Simulation summary

Task: estimate the r²SCAN on HSE06 geometries result for Ta(Al) in w-AlN (charge -1, spin 3/2, about Cs symmetry, nucleus: N with 3 Al at 1.82 to 1.86 Å and 1 Ta at 2.08 Å, 2.08 Å from the atom with the most spin, mean of 2 alike) (remark: sensitive to the k-mesh).
Answer: Voronoi spin population of the atom 0.149 electrons

Task: estimate the HISS result for C on Si's site with added H near the interface of pseudomorphic Si0.75Ge0.25 on Si(001) (3.4 Å into the Si from interface 1) (remark: one site in one model; not checked against measurements).
Answer: passivation reaction energy relative to H2 molecules, with the Fermi level at Si0.75Ge0.25 midgap (negative if exothermic) 0.51 eV

Task: estimate the r²SCAN+rVV10 result for the reaction InMe3 → InMe2* + Me* (dissociative adsorption) on bare monoclinic-phase HfO2(-111) (A_cell = 1.31 nm²) (remark: the saddle may be that of another motion).
Answer: TS bond length of the new In-O bond 2.07 Å, TS bond length of the new C-Hf bond 2.28 Å and TS bond length of the scissile In-C bond 3.08 Å

Task: estimate the HSE06 ΔSCF result for an O atom (bonded to 1 Si at 1.64 Å, 1 Zr at 2.18 Å and 1 Hf at 2.27 Å; 2.9 Å from the defect's centre; 0.1 Å into the orthorhombic Hf0.5Zr0.5O2 from the interface) at an O vacancy with added Cl (charge -1; 0.1 Å into the amorphous SiO2 from the interface) in a stack of o-Hf0.5Zr0.5O2(100)/a-SiO2 heterostructure (remark: atoms' shifts narrowly missed their lab check; one small model of the interface; the alloy is an ordered stand-in; includes a wider rearrangement of the stack; atoms move off their sites).
Answer: ΔBE O 1s vs. the mean reference line in pristine orthorhombic Hf0.5Zr0.5O2 0.36 eV

Q: What does r²SCAN+rVV10 give for an isolated Cr adatom on Cu(100) (remark: this method missed its lab check on metal adatoms)?
A: The adatom adsorption energy, E_ads = E(slab+atom) − E(slab) − E(atom) is -2.451 eV.

Q: What does DD-RSH-CAM give for Cu on Nb's site in ferroelectric LiNbO3 [R3c] (remark: a further charge may be stable; the carriers may be the host's own; a charge may not be stable; this method missed its lab check)?
A: The highest stable charge state is 4 e.

Q: What does r²SCAN+rVV10 give for the reaction Ga-O + HBr → Ga-Br + H-O of one molecule with one Ga-O bond in amorphous InGaZnO4 network (scission of one typical 1.84 Å bond, first shell of attacked Ga: 4 O, of departing O: 2 Ga + 1 Zn, O-centered angles involving this bond 115° and 122°) (remark: this method missed its lab check on reaction energies; a learned potential made the glass; other bonds change too; the search is unsure in glasses with a metal; the molecule splits at another bond first; the attacked bond doesn't fully break)?
A: The Gibbs free energy of reaction at 25 °C with each gas at 1 bar is 2.27 eV, the Gibbs free energy of reaction at 400 °C with each gas at 1 bar is 2.92 eV and the Gibbs free energy of reaction at 900 °C with each gas at 1 bar is 3.77 eV.

Task: estimate the RPBE//rev-vdW-DF2 result for the reaction Al(N(CH3)2)I2* → Al(N(CH3)2)I* + I* on Al/Cu-terminated θ-CuAl2(101) (remark: this method puts whole depositions too far uphill).
Answer: ΔE of reaction with adsorbates at infinite separation -0.15 eV

Task: estimate the rev-vdW-DF2 result for gaseous Ti2(dmae)4(C2H4O2)2 (C2H4O2 has SMILES [O-]CC[O-]) (from the crystal with space group P-1, 1 formula unit per primitive cell).
Answer: total dipole moment μ_tot 0.89 D, lowest ω_harm 20 1/cm, ⟨Ti–O⟩ 1.938 Å, ⟨Ti–N⟩ 2.454 Å and mean bridged Ti···Ti interatomic distance 3.320 Å

Task: estimate the harmonic transition-state theory on r²SCAN+rVV10//rev-vdW-DF2 result for the reaction HI* → H* + I* on Rh(111) precovered with 1.9 (EtCp) per nm² (slab cell with a surface area of 1.57 nm²) (remark: the same calculation in rev-vdW-DF2 missed its lab check on clean surfaces' barriers; the saddle is mainly another motion than the bond's breaking; the slab's lower magnetic state isn't used).
Answer: log10 of the forward rate constant in s⁻¹ at 200 °C 12.0, log10 of the forward rate constant in s⁻¹ at 300 °C 12.1, log10 of the forward rate constant in s⁻¹ at 400 °C 12.2 and log10 of the backward rate constant in site⁻¹ s⁻¹ at 300 °C and unit coverages -7.4

Q: What does ωB97X-D3(BJ) give for the reactant-side complex (gas-phase protolysis, MoF5 + N2H4 → Mo(NH2NH)F4 + HF) (spin doublet)?
A: The entropy change from the isolated reactants at 298 K and 1 bar is -162.1 J/(mol K), the net charge of the first reactant fragment from Hirshfeld population analysis is -0.28 e and the net spin population on the first reactant fragment is 0.99.

Task: estimate the r²SCAN ΔSCF on r²SCAN+rVV10 geometries result for a Cl atom (bonded to W) of intact adsorbed WCl6 on NiAl(110) (clean surface) (adsorbed at a surface density of 1.08 × 10¹⁴ per cm²) (remark: not checked against measurements; partly dissociated, with a bond stretched by over 18%; may be in another magnetic state; at best metastable, as a reacted form is lower).
Answer: Cl 2p3/2 BE shift, initial-state part (adsorbate-free surface WF added, reference: Cl bonded to W in gas-phase WCl6) -1.48 eV

Q: What does r²SCAN ΔSCF on r²SCAN+rVV10 geometries give for an F atom (in C4F5; bonded to C; F-C 1.36 Å) of reacted hexafluorobutadiene (split into C4F5 (on Si) and F (on Si)) on dimerized Si(100) (2×1) with a monolayer of H, one on each dimer atom (adsorbed at a surface density of 0.85 × 10¹⁴ per cm²) (remark: not checked against measurements; other products may be lower)?
A: The F 1s binding energy shift with respect to the F–C (1.35 Å) F of the free C4F6 molecule is -1.93 eV, the initial-state part of the F 1s shift (relative to F bonded to C in gaseous C4F6, F-C 1.35 Å) is -0.38 eV and the final-state (screening) part of the F 1s shift (relative to F bonded to C in gaseous C4F6, F-C 1.35 Å) is -1.55 eV.

Task: estimate the r²SCAN-D4/SMD//B3LYP-D4 result for aqueous OH⁻ cleavage of the B-N bond of the B(NH2)2-NHB(NH2)2 cluster, a model of boron nitride (associative pathway, 3 additional explicit waters, etchant concentration 1 mol/L) (remark: this method missed its lab check).
Answer: Gibbs free energy of the product complex relative to the separated reactants at 25 °C -8.5 kJ mol⁻¹

Q: What does r2SCAN give for La migration by the vacancy mechanism in ScAl [Pm-3m] (starting from La on Al's site and a vacancy of Al, whose lowest pair has La moved to Sc's site, rich limits set by the pure elements or spontaneous vacancies, ignoring other compounds) (remark: this method missed its lab check; the whole cell distorts, so it may depend on the cell's size; may not be converged with the cell's size; an upper bound; diffusion in real samples may be far faster)?
A: The E_a for diffusion, equilibrium c_v, Sc-rich is 2.44 eV and the E_a for diffusion, equilibrium c_v, Al-rich is 3.42 eV.

Q: What does HSE06 give for P_In defect close to the pseudomorphic In0.5Ga0.5As-on-InP(001) interface (1.0 Å from interface 1 on the InP side, at a site with 2 As and 2 P nearest neighbours) (remark: one site in one model; this method missed its lab check)?
A: The isotropic As-75 hyperfine coupling constant of the atom with the largest spin density, charge state +1 is 644.9 MHz.

Task: estimate the RPBE on rescaled r²SCAN geometries result for a freestanding (0001) thin film (t = 0.65 nm) of Os [P63/mmc] (slab of 3 atomic layers, ordered Cl adlayer (7.7 atoms/nm²) on the top surface, 300 K, transport along [1-100]) (remark: not checked against measurements; the adsorbed atoms are so close that they probably repel and overlap).
Answer: ballistic Landauer conductance per unit width at μ − E_F = -0.2 eV 10.7 G₀/nm, ballistic Landauer conductance per unit width at μ − E_F = -0.1 eV 10.3 G₀/nm, ballistic Landauer conductance per unit width at μ − E_F = +0.1 eV 9.98 G₀/nm and ballistic Landauer conductance per unit width at μ − E_F = +0.2 eV 10.0 G₀/nm

Task: estimate the r²SCAN with semicore states result for an O atom (bonded to 3 In and 1 Ga at 2.07 to 2.23 Å) in a-InGaZnO (In:Ga:Zn = 3:2:1) (defect-free, melt-quenched sample 8) (remark: such values missed their lab check; a learned potential made the glass; the sign means little, as η is near 1).
Answer: ¹⁷O QCC (C_Q) -2.12 MHz

Q: What does PBE0-D3(BJ)/SMD//B3LYP-D4 with no outer waters give for the aqueous conversion of [Ru(C4H3O6)(OH)(H2O)2] (octahedral, triplet, ligand bound by 1 alcohol O and 2 carboxyl O, protonated at alcohol O) to [Ru(C4H4O6)(OH)2(H2O)2] (octahedral, singlet, ligand bound by 1 alcohol O and 1 carboxyl O, protonated at alcohol O and carboxyl O) (balanced by liquid water; ligand, in any protonation state: L-tartrate) (remark: not checked against measurements)?
A: The standard Gibbs energy change at 25 °C is 27.7 kJ mol⁻¹.

Task: estimate the HISS result for C(La) in hexagonal La2O3 (net spin moment: 1 μB for charge +2, 0 μB for charge +1) (remark: the same atoms are lower as another defect; such values missed their lab check).
Answer: PL FWHM (0 K, electron capture, initial charge +2) 0.53 eV

Task: estimate the transition-state theory with Eckart tunneling on ωB97M-V//ωB97X-D3(BJ) result for the gas-phase protolysis Al(CH3)ClI + HI → AlClI2 + CH4 (remark: this method missed its lab check on rates).
Answer: log10 of the per-collision reaction probability at 100 °C in the high-pressure limit -8.8, log10 of the per-collision reaction probability at 200 °C in the high-pressure limit -7.9, log10 of the per-collision reaction probability at 300 °C in the high-pressure limit -7.3 and log10 of the per-collision reaction probability at 400 °C in the high-pressure limit -6.9

Task: estimate the r²SCAN+rVV10 result for the reaction Mg(C5H5)2(g) → MgC5H5* + C5H5* (dissociative adsorption; MgC5H5 goes to the Ga atom and C5H5 to the N atom) at two top atoms that face each other across a trough (bare Ga and bare N) on clean GaN(11-20) (1.14 nm² cell) (remark: one fragment hasn't reached its own site).
Answer: ZPE correction to the reaction energy, separated reactants → product 0.05 eV

Task: estimate the PBEsol on HSE06 geometries result for P incorporated on the Si sublattice adjacent to vanadium incorporated on the Si sublattice in 4H-SiC (4H polytype, charge +1, spin 1/2, on the quasi-cubic site of Si and the quasi-cubic site of Si, about C1 symmetry, nucleus: Si with 4 C at 1.87 to 1.89 Å, 3.15 Å from the atom with the most spin) (remark: the isotropic part lacks core polarization).
Answer: ²⁹Si Fermi contact term -36.3 MHz and axial spin-dipolar term b of the ²⁹Si A-tensor (A∥ = a_iso + 2b) -1.96 MHz

Q: What does B3LYP-D4/C-PCM give for the intermediate species in Zn–Se bond rupture via HBr attack on Zn(OH)(H2O)2-SeH (a molecular model of ZnSe) in aqueous medium (3 further explicit waters, etchant at 1 mol/L, its parts already together, a path on which the metal first binds the new group; at this point: with the bond whole and a new group other than water on the metal)?
A: The Zn–Se(leaving group) distance is 2.420 Å, the new Zn–Br bond length is 2.431 Å and the angle between the newly bound group and the leaving group at the reaction center is 126 degrees.

Task: estimate the r2SCAN result for wurtzite GaN with Zn on 16.7% of the cation sites and Si on 16.7% of the cation sites ((0001) film at 0% biaxial strain, one quasi-random Ga32Zn8Si8N48 cell, uniform polarization reversal through the layered hexagonal structure) (remark: not checked against measurements).
Answer: ferroelectric switching barrier 557.2 meV per formula unit, energy of the switched state referenced to the as-built state, dopants staying on the same sites 1.8 meV per formula unit and P_sp (half the switching charge along c) 136.5 μC cm⁻²

Task: estimate the r²SCAN+rVV10 result for an F atom (in F5W; bonded to W; F-W 1.87 Å) of the adsorbed product of the step O-H* + WF6 → O-WF5* + HF on (110)-oriented GaAs whose outermost Ga atoms each carry one OH and whose outermost As atoms each carry one H (adsorbed at a surface density of 0.74 × 10¹⁴ per cm²) (remark: the surface is metastable, as it has a lower form; the product may have lower forms).
Answer: vertical offset Δz from the highest non-H atom of the pre-adsorption surface 3.4 Å

Q: What does LC-ωPBE-D3(BJ)/SMD//B3LYP-D4 give for the aqueous cleavage of the Si-C bond of Si(OSiH3)2(OH)-CH3 (a cluster model of a low-k organosilicate) by HF with H3O⁺ (3 further explicit waters, etchant at 1 mol/L, its parts already together, an alternative to the lowest path found, associative path) (remark: this method missed its lab check)?
A: The activation free energy at 25 °C (largest rise from the reactants or any earlier minimum) is 174.7 kJ mol⁻¹.

Q: What does transition-state theory on HSE06-D3(BJ)//r²SCAN+rVV10 give for the etch step CH3Cl(g) → CH3 (on 1 Sb) + Cl (on 1 Ga) (CH3Cl breaking its C-Cl bond) on uncovered GaSb (110) crystal face (A_cell = 1.58 nm²) (remark: not checked against measurements)?
A: The log10 of the reaction rate per free site in s⁻¹ from the gas phase at 1 Torr and 25 °C is 0.3, the log10 of the reaction rate per free site in s⁻¹ from the gas phase at 1 Torr and 250 °C is 1.1, the log10 of the reaction rate per free site in s⁻¹ from the gas phase at 1 Torr and 600 °C is 1.7, the log10 k (k in s⁻¹, reaction from the adsorbed state, 25 °C) is 1.6, the log10 k (k in s⁻¹, reaction from the adsorbed state, 250 °C) is 5.9 and the log10 k (k in s⁻¹, reaction from the adsorbed state, 600 °C) is 8.2.

Task: estimate the RPBE on r²SCAN geometries result for In diffusion by exchange with a vacancy in zirconium carbide (ZrC) [Fm-3m] (Zr sublattice, paired with V_Zr, rich limits at the elemental references or the onset of spontaneous vacancy formation, other compounds not considered) (remark: the same calculation in r2SCAN missed its lab check; a lower path may be missing; diffusion in real samples may be far faster).
Answer: E_a for diffusion, equilibrium c_v, Zr-rich 8.78 eV and E_a for diffusion, equilibrium c_v, C-rich 7.90 eV

Q: What does RPBE + transition-state theory with r²SCAN vibrations give for the W atom adsorbed on the Si/W-terminated C11b-WSi2(110) surface (unreconstructed surface) (remark: the same calculation in r2SCAN missed its lab check on pure metals' adatoms; its lowest form is W on Si's site plus Si adatom; this ideal face wouldn't be stable in equilibrium)?
A: The log10 of the single-defect diffusivity transverse to [-110] in cm² s⁻¹ at 300 °C is -21.3.

Q: What does optB88-vdW//rev-vdW-DF2 give for H transfer from adsorbed HCOOH to the surface, leaving adsorbed HCOO, on Ru(0001) already bearing 1.9 MeCp ligands per square nanometer (slab cell with a surface area of 1.59 nm²) (remark: the same calculation in rev-vdW-DF2 missed its lab check on clean surfaces' barriers; any barrier to entering the layer is left out)?
A: The transition-state energy relative to the gas-phase reactant is -0.63 eV.

Q: What does r2SCAN give for vanadium (V, which isn't a vacancy) on Ti's site in rutile TiO2 [P42/mnm] (charge +1)?
A: The average net Bader charge of 3 oxygen atoms at a distance of 1.8 Å from the defect centre is -1.06 e, the average net Bader charge of 2 oxygen atoms at a distance of 2.0 Å from the defect centre is -1.14 e, the net atomic charge from Bader analysis for one O atom 2.1 Å from the center of the defect is -1.13 e, the average net Bader charge of 2 titanium atoms at a distance of 3.0 Å from the defect centre is 2.33 e, the net atomic charge from Bader analysis for one O atom 3.3 Å from the center of the defect is -1.17 e and the net atomic charge from Bader analysis for one O atom 3.4 Å from the center of the defect is -1.16 e.